DFT results

| Crystal | Symmetry | Method | Energy of formation [eV per atom] |
|---|---|---|---|
| WTlOI4 | C2/m, #12 | rVV10 | -1.0 |